Computed values

breaking of the Si–O bond by an aqueous HF2⁻ ion in a Si(NHSiH3)(OSiH3)(OH)-OSiH3 cluster representing silicon oxynitride, with 3 extra explicit water molecules and 1 M etchant, via an associative route
functional: ωB97M-V/C-PCM//B3LYP-D4
remark: this method missed its lab check; in ωB97M-V/SMD it lies below a neighboring minimum, so is no barrier from that side; the vibrations don't confirm a saddle
Gibbs energy of the second transition state relative to the separated reactants (H transfer, 25 °C): 31.1 kJ/mol

H3O⁺-promoted hydrolysis of the Si–O bond in the Ti silicate model cluster Si(OH)3-OTi(OH)3 in water, with 3 extra explicit water molecules and 1 M etchant, via an associative route
functional: ωB97M-V/SMD//B3LYP-D4
remark: this method missed its lab check; in ωB97M-V/SMD it lies below a neighboring minimum, so is no barrier from that side; includes the metal's uptake of water; the metal may hold too few waters; forms with a further bridge, which can be much lower, were left out
Gibbs energy of the second transition state relative to the separated reactants (H transfer, 25 °C): 60.6 kJ/mol

the aqueous cleavage of the Ge-H bond of GeH(GeH3)2-H (a cluster model of germanium) by OH⁻ with N(CH3)4⁺, 3 further explicit waters, etchant at 1 mol/L, its parts already together, direct path with no adduct
functional: r2SCAN-D4/SMD//B3LYP-D4
remark: this method missed its lab check; in ωB97M-V/SMD it lies below a neighboring minimum, so is no barrier from that side
Gibbs energy of the second transition state relative to the separated reactants (H transfer, 25 °C): 98.5 kJ/mol

HF2⁻ attack on SiH2(OH)–OSiH3 (molecular model of HSQ) in water with cleavage of the Si–O bond, with 3 extra explicit water molecules and 1 M etchant, via an associative route
functional: DLPNO-CCSD(T)/CBS//B3LYP-D4 plus ωB97M-V/SMD solvation
remark: this method missed its lab check; no saddle was found, so a constrained structure stands in for it
Gibbs energy of the second transition state relative to the separated reactants (Si-O breaks and H transfer, 25 °C): 42.8 kJ/mol

the aqueous cleavage of the Si-O bond of SiF3-OSiH3 (a cluster model of SiO2) by water (helped by H2SO4), 3 further explicit waters, etchant at 1 mol/L, its parts already together, associative path
functional: r2SCAN-D4/SMD//B3LYP-D4
remark: this method missed its lab check; in ωB97M-V/SMD it lies below a neighboring minimum, so is no barrier from that side
Gibbs energy of the second transition state relative to the separated reactants (H transfer, 25 °C): 25.5 kJ/mol

Si–N bond cleavage by aqueous OH⁻ in the silicon nitride cluster model Si(NHSiH3)2F-NHSiH3, with 3 extra explicit water molecules and 1 M etchant, via an associative route
functional: ωB97M-V/SMD//B3LYP-D4
remark: this method missed its lab check; in ωB97M-V/SMD it lies below a neighboring minimum, so is no barrier from that side
Gibbs energy of the second transition state relative to the separated reactants (H transfer, 25 °C): 18.0 kJ/mol

HF-induced Si-Br cleavage in Si(SiH3)3-Br (halogen-etched Si cluster model, aqueous), 1 further explicit water, etchant at 1 mol/L, associative path
functional: ωB97M-V/C-PCM//B3LYP-D4
remark: this method missed its lab check; no saddle was found, so a constrained structure stands in for it
Gibbs energy of the second transition state relative to the separated reactants (Si-Br breaks, 25 °C): 88.8 kJ/mol

HF attack on a Si(OH)2F-OSiH3 cluster representing SiO2 with Si–O bond rupture in aqueous medium, with 3 extra explicit water molecules and 1 M etchant, via an associative route
functional: ωB97M-V/SMD//B3LYP-D4
remark: this method missed its lab check; in ωB97M-V/SMD it lies below a neighboring minimum, so is no barrier from that side
Gibbs energy of the second transition state relative to the separated reactants (H transfer, 25 °C): 33.0 kJ/mol

aqueous cleavage of the B-O bond of [B(OH)F2-OSiH3]⁻ (a cluster model of borosilicate glass) by HF with H3O⁺, 3 further explicit waters, etchant at 1 mol/L, its parts already together, dissociative path
functional: ωB97M-V/SMD//B3LYP-D4
remark: this method missed its lab check; no saddle was found, so a constrained structure stands in for it
Gibbs energy of the second transition state relative to the separated reactants (B-F forms and H transfer, 25 °C): 36.5 kJ/mol

H3PO4 attack on a Sn(OH)3-OSn(OH)3 cluster representing SnO2 with Sn–O bond rupture in aqueous medium, 1 M etchant, 3 more waters treated explicitly, bond from the metal to the incoming group forms first
functional: PBE0-D3(BJ)/SMD//B3LYP-D4
remark: this method missed its lab check; in ωB97M-V/SMD it lies below a neighboring minimum, so is no barrier from that side; includes the metal's uptake of water; the metal may hold too few waters; forms with a further bridge, which can be much lower, were left out
Gibbs energy of the second transition state relative to the separated reactants (2 H transfers, 25 °C): -44.5 kJ/mol
Gibbs energy of the third transition state relative to the separated reactants (Sn-O breaks, 25 °C): -53.0 kJ/mol

the aqueous cleavage of the Si-O bond of Si(OH)2F-OSiH3 (a cluster model of SiO2) by water (helped by HF), 3 further explicit waters, etchant at 1 mol/L, associative path
functional: DLPNO-CCSD(T)/CBS//B3LYP-D4 plus ωB97M-V/SMD solvation
remark: this method missed its lab check; in ωB97M-V/SMD it lies below a neighboring minimum, so is no barrier from that side
Gibbs energy of the second transition state relative to the separated reactants (H transfer, 25 °C): 67.8 kJ/mol

joint attack of HF and H3O⁺ in water that cleaves the Si–O bond of Si(OH)3-OGe(OH)3 (a molecular model of SiGe oxide), 1 M pre-complexed etchant, +3 explicit H2O, associative route
functional: ωB97M-V/SMD//B3LYP-D4
remark: this method missed its lab check; in ωB97M-V/SMD it lies below a neighboring minimum, so is no barrier from that side
Gibbs energy of the second transition state relative to the separated reactants (H transfer, 25 °C): 24.7 kJ/mol

aqueous cleavage of the Si-C bond of Si(OH)3-C2H5 (a cluster model of a low-k film, as made or after a plasma) by water, 3 further explicit waters, in pure water, dissociative path
functional: ωB97M-V/SMD//B3LYP-D4
remark: this method missed its lab check; no saddle was found, so a constrained structure stands in for it
Gibbs energy of the second transition state relative to the separated reactants (Si-O forms, 25 °C): 131.9 kJ/mol

Si–O bond cleavage in Si(OSiH3)3-OH (a cluster model of SiO2) by H3PO4 together with H3O⁺ in aqueous solution, 1 M pre-complexed etchant, +3 explicit H2O, associative route
functional: ωB97M-V/SMD//B3LYP-D4
remark: this method missed its lab check; in ωB97M-V/SMD it lies below a neighboring minimum, so is no barrier from that side
Gibbs energy of the second transition state relative to the separated reactants (Si-O breaks, 25 °C): 51.1 kJ/mol

HF-induced Si-Cl cleavage in SiH(SiH3)2-Cl (halogen-etched Si cluster model, aqueous), with 3 extra explicit water molecules and 1 M etchant, via an associative route
functional: r2SCAN-D4/SMD//B3LYP-D4
remark: this method missed its lab check; in ωB97M-V/SMD it lies below a neighboring minimum, so is no barrier from that side
Gibbs energy of the second transition state relative to the separated reactants (Si-Cl breaks and H transfer, 25 °C): -1.5 kJ/mol

aqueous cleavage of the Si-Si bond of SiH(OH)-SiH2 in the ring SiH(OH)(SiH2)3 (a cluster model of amorphous silicon) by F⁻, with 3 extra explicit water molecules and 1 M etchant, via an associative route
functional: ωB97M-V/C-PCM//B3LYP-D4
remark: this method missed its lab check; in ωB97M-V/SMD it lies below a neighboring minimum, so is no barrier from that side
Gibbs energy of the second transition state relative to the separated reactants (Si-Si breaks, 25 °C): 9.4 kJ/mol

Ge–Si bond oxidation by H2O2 in aqueous solution for the Ge(OSiH3)(SiH3)2-SiH3 cluster model of SiGe beneath its native oxide, reactants plus 3 explicit H2O, etchant conc. 1 M, multistep oxidative route
functional: ωB97M-V/C-PCM//B3LYP-D4
remark: this method missed its lab check; no saddle was found, so a constrained structure stands in for it
Gibbs energy of the second transition state relative to the separated reactants (Ge-Si breaks, 25 °C): 83.7 kJ/mol

aqueous Si(SiH3)3–Cl + F⁻ reaction (Si–Cl scission, cluster model of Si after halogen etching), with 3 extra explicit water molecules and 1 M etchant, via an associative route
functional: ωB97M-V/SMD//B3LYP-D4
remark: this method missed its lab check; no saddle was found, so a constrained structure stands in for it
Gibbs energy of the second transition state relative to the separated reactants (Si-Cl breaks, 25 °C): 22.4 kJ/mol

aqueous cleavage of the Si-N bond of Si(SiH3)(NH2)2-NHSiH3 (a cluster model of silicon-rich nitride) by F⁻, with 3 extra explicit water molecules and 1 M etchant, via an associative route
functional: r2SCAN-D4/SMD//B3LYP-D4
remark: this method missed its lab check; in ωB97M-V/SMD it lies below a neighboring minimum, so is no barrier from that side
Gibbs energy of the second transition state relative to the separated reactants (H transfer, 25 °C): 50.6 kJ/mol

the aqueous cleavage of the Si-Ge bond of SiH(GeH3)2-GeH3 (a cluster model of SiGe) by F⁻, 3 further explicit waters, etchant at 1 mol/L, associative path
functional: LC-ωPBE-D3(BJ)/SMD//B3LYP-D4
remark: this method missed its lab check; no saddle was found, so a constrained structure stands in for it
Gibbs energy of the second transition state relative to the separated reactants (Si-Ge breaks, 25 °C): 104.7 kJ/mol

the aqueous cleavage of the Si-O bond of SiF3-OSi(OH)3 (a cluster model of SiO2) by water (helped by HF), 3 further explicit waters, etchant at 1 mol/L, associative path
functional: PBE0-D3(BJ)/SMD//B3LYP-D4
remark: this method missed its lab check; in ωB97M-V/SMD it lies below a neighboring minimum, so is no barrier from that side
Gibbs energy of the second transition state relative to the separated reactants (2 H transfers, 25 °C): 12.9 kJ/mol
Gibbs energy of the third transition state relative to the separated reactants (H transfer, 25 °C): 30.3 kJ/mol

aqueous silicon nitride etch step in which water breaks the Si-N bond of the model cluster SiF3-N(SiH3)2 with the help of ethylene diamine, with 3 extra explicit water molecules and 1 M etchant, via an associative route
functional: r2SCAN-D4/SMD//B3LYP-D4
remark: this method missed its lab check; in ωB97M-V/SMD it lies below a neighboring minimum, so is no barrier from that side
Gibbs energy of the second transition state relative to the separated reactants (2 H transfers, 25 °C): -13.8 kJ/mol

HF attack on a Si(OH)3-OSiH3 cluster representing SiO2 with Si–O bond rupture in aqueous medium, with 4 extra explicit water molecules and 1 M etchant, via an associative route
functional: ωB97M-V/C-PCM//B3LYP-D4
remark: this method missed its lab check; in ωB97M-V/SMD it lies below a neighboring minimum, so is no barrier from that side
Gibbs energy of the second transition state relative to the separated reactants (H transfer, 25 °C): 44.4 kJ/mol
Gibbs energy of the third transition state relative to the separated reactants (Si-O breaks, 25 °C): 40.2 kJ/mol

aqueous cleavage of the Si-Si bond of Si(BH3⁻)(SiH3)(OH)-SiH3 (a cluster model of silicon with boron) by water, pure water, 3 explicit water molecules added, direct reaction, no adduct formed
functional: ωB97M-V/SMD//B3LYP-D4
remark: this method missed its lab check; in ωB97M-V/SMD it lies below a neighboring minimum, so is no barrier from that side
Gibbs energy of the second transition state relative to the separated reactants (2 H transfers, 25 °C): 85.1 kJ/mol